{"formula": "HfNb2AlC2", "sg": "P63/mmc", "case": "neutral O interstitial, 48-atom cell", "xc": "DFT-r2SCAN", "largest host-atom relaxation distance [Å]": 0.113}